Compound & Case & Theory & Remark & Result \\
\hline
amorphous-phase InGaZnO$_4$ & O atom (bonded to 1 In, 1 Ga and 1 Zn; 3.67 Å from the defect) at interstitial H (charge -1; as H on metal; nearest metals Zn at 1.7 Å, Zn at 1.8 Å, Ga at 3.0 Å, Ga at 3.0 Å and Zn at 3.2 Å) & DFT-r2SCAN & such values missed their lab check; a learned potential made the glass; usually not the lowest form at this charge & nuclear quadrupole coupling constant C_Q of ¹⁷O 4.64 MHz; asymmetry η$_Q$ of the quadrupole coupling tensor 0.30 \\
am-SiO$_2$ with a surface OH concentration of 4.1 per nm² & surface O atom (bonded to Si, and to Si of the adsorbate; 0.3 Å below the adsorbate-free surface's top heavy atom; one of 2 alike) beside the adsorbed product of the step O-H* + O-SiMe2(NMe2)* → (O)2SiMe2* + HNMe2 (earlier: SiMe2(NMe2)2 binds at O-H and loses NMe2 as HNMe2), surface coverage 0.69 nm⁻² & r2SCAN+rVV10 & one small patch, and a learned potential made the glass; the surface is metastable, as it has a lower form; the product may have lower forms & bond length d(O-Si) 1.62 angstrom; substrate–adsorbate bond distance d(O–Si) 1.65 angstrom \\